Calculated properties

monoclinic BaSbAs (P2₁/m, monoclinic) by SevenNet-0 (machine-learned potential) => lowest optical phonon frequency at Γ (imaginary shown as negative) 36.46 cm-1
Ga5Al2SbAs6 (R3m) by PET-OMAD-S+D3(BJ) (machine-learned potential) => lowest optical phonon frequency at Γ (imaginary shown as negative) 30.39 cm-1
montroydite (HgO), under +2.25% shear between [100] and [001] by vdW-DF-cx (remark: doubtful: it relaxed to a cell whose proportions differ from the given one's by over 8%) => lowest optical phonon frequency at Γ (imaginary shown as negative) 45.43 cm-1
Ru4Al3Sn (Pmmm) by PET-OMat-S (machine-learned potential) => lowest optical phonon frequency at Γ (imaginary shown as negative) 85.32 cm-1